First-principles data

* cubic indium(III) phosphide (No. 216), O_P at the In core of the 90° Shockley partial dislocation, Burgers vector 1/6⟨112⟩, line along ⟨110⟩, glide plane (111), core structure: glide set, with the double-period reconstruction, one defect per 16.7 Å of line: HSE06 on r²SCAN geometries (remark: not checked against measurements) most stable charge state at the dislocation core with the Fermi level 64% of the way up the gap 1 e, lowest-formation-energy charge state in the bulk crystal, E_F − E_V = 64% of E_g 1 e, +1/0 charge-state transition energy in the bulk crystal, away from the dislocation, referenced to the bulk valence band edge 1.14 eV
* reaction Ru(dmbd)(CO)3* → Ru(CH3C(CH2)C(CH2)CH2)(CO)3* + H* on Al-terminated RuAl(100) precovered with 1.2 dmbd per nm², 1.61 nm² cell, dmbd: 2,3-dimethylbutadiene: harmonic transition-state theory on RPBE//rev-vdW-DF2 (remark: the barrier may be far too high, as the path may not begin at the reactant's lowest pose; any barrier to entering the layer is left out; may be too fast, as any rise to the separated fragments isn't counted) decadic logarithm of the reactive sticking coefficient at 300 °C in the absence of blocking by the layer -24.4